Computed values

compound & case & theory & remark & result \\
\hline
MoOCl$_4$ on the TiN(111) surface with a full monolayer of O substituting for the next N layer & non-dissociative adsorption, θ = 1.08 nm⁻² & vdW-DF2 & an idealized termination; a bond of the surface opens & minimum Cl-Ti distance between adsorbate Cl and surface Ti 2.53 angstrom \\
SiCl2 adsorbed on Si/Ti-terminated Ti5Si3(0001) & - & rev-vdW-DF2 & the program warned about an electronic state; some starts fell apart, so it may be short-lived & nearest surface Ti distance from adsorbate Cl 2.50 angstrom; nearest surface Ti distance from adsorbate Si 2.42 angstrom; Cl-Si bond length of the adsorbed species 2.23 angstrom \\
SiCl4 adsorbed on bare C54-TiSi2(001) & coverage 0.64 per nm², intact & r²SCAN+rVV10 & the thin slab distorts; the surface is metastable, as it has a lower form; at best metastable, as a reacted form is lower in r2SCAN+rVV10 & minimum Cl-Ti distance between adsorbate Cl and surface Ti 2.81 angstrom; largest change in Si-Cl bond length on adsorption 0.036 angstrom \\
AlCl₃ adsorbed at the bare (001) facet of anatase-phase TiO₂ & intact molecule, surface coverage 0.78 nm^-2 & r²SCAN+rVV10 & partly dissociated, with a bond stretched by over 18%; the real surface's reconstruction is left out; a bond of the surface opens & minimum Cl-Ti distance between adsorbate Cl and surface Ti 2.34 angstrom; minimum Al-O distance between adsorbate Al and surface O 1.78 angstrom; largest change in Al-Cl bond length on adsorption 0.437 angstrom \\